First-principles data

| Crystal | System | Functional | Remark | Thermodynamic energy threshold E<sub>thr</sub> at 0 K [eV] |
|---|---|---|---|---|
| the gas-phase dissociative electron attachment e⁻ + VBr → V⁻ + Br | - | ωB97M-V//ωB97X-D3(BJ) | not checked against measurements; includes a large, rough spin-orbit shift | 3.14 |
| electron-induced heterolytic cleavage RuO<sub>2</sub>Br → RuO<sub>2</sub>⁺ + Br⁻ in the gas phase | - | B2GP-PLYP-D3(BJ)//ωB97X-D3(BJ) | not checked against measurements | 9.84 |
| gas-phase dissociative ionization e⁻ + InCl(NEtMe) → In(NEtMe)⁺ + Cl + 2 e⁻ | - | B2GP-PLYP-D3(BJ)//ωB97X-D3(BJ) | not checked against measurements | 9.18 |
| electron-induced heterolytic cleavage GeF<sub>2</sub> → GeF⁺ + F⁻ in the gas phase | - | PBE0-D3(BJ)//ωB97X-D3(BJ) | not checked against measurements | 9.85 |
| gas-phase dissociative electron attachment e⁻ + SnMe3(OiPr) → SnMe3 + OiPr⁻ | - | r2SCAN-D4//ωB97X-D3(BJ) | not checked against measurements | 1.67 |
| electron-induced heterolytic cleavage MoCl<sub>2</sub>(CO)<sub>2</sub> → MoCl(CO)<sub>2</sub>⁺ + Cl⁻ in the gas phase | - | CCSD(T)//ωB97X-D3(BJ) | not checked against measurements; a ground state's spin is unsure | 8.36 |
| gas-phase dissociative electron attachment e⁻ + Nb(O)Me2 → NbMe2⁻ + O | - | B2GP-PLYP-D3(BJ)//ωB97X-D3(BJ) | not checked against measurements; a ground state's spin is unsure | 7.43 |
| gas-phase ion-pair formation e⁻ + SnCl2(NEtMe) → SnCl(NEtMe)⁺ + Cl⁻ + e⁻ | - | ωB97M-V//ωB97X-D3(BJ) | not checked against measurements | 6.43 |
| gas-phase dissociative ionization e⁻ + BH2(SiMe3) → BH2 + SiMe3⁺ + 2 e⁻ | - | PBE0-D3(BJ)//ωB97X-D3(BJ) | not checked against measurements | 9.82 |
| gas-phase dissociative ionization e⁻ + iPr-amd → CH3CNCH(CH3)2⁺ + NiPr + 2 e⁻ | parent molecule: the neutral radical of the N,N'-diisopropylacetamidinato ligand | ωB97M-V//ωB97X-D3(BJ) | not checked against measurements | 8.86 |
| gas-phase electron-impact dissociative ionization AlBrI<sub>2</sub> + e⁻ → Br⁺ + AlI<sub>2</sub> + 2e⁻ | - | r2SCAN-D4//ωB97X-D3(BJ) | not checked against measurements | 15.87 |
| electron-impact fragmentation of Al(SH)<sub>2</sub> gas into the positive ion Al(SH)⁺ and the negative ion SH⁻ | - | r2SCAN-D4//ωB97X-D3(BJ) | not checked against measurements | 8.69 |
| the gas-phase ion-pair formation e⁻ + RuI2(CO)3 → RuI(CO)3⁺ + I⁻ + e⁻ | - | r2SCAN-D4//ωB97X-D3(BJ) | not checked against measurements | 6.80 |
| gas-phase electron-impact dissociative ionization SiClI<sub>2</sub> + e⁻ → Cl⁺ + SiI<sub>2</sub> + 2e⁻ | - | B2GP-PLYP-D3(BJ)//ωB97X-D3(BJ) | not checked against measurements | 15.84 |
| electron-induced heterolytic cleavage InHCl<sub>2</sub> → InCl<sub>2</sub>⁺ + H⁻ in the gas phase | - | ωB97M-V//ωB97X-D3(BJ) | not checked against measurements | 10.22 |
| the gas-phase dissociative ionization e⁻ + SeO2F → SeO2⁺ + F + 2 e⁻ | - | PBE0-D3(BJ)//ωB97X-D3(BJ) | not checked against measurements | 13.44 |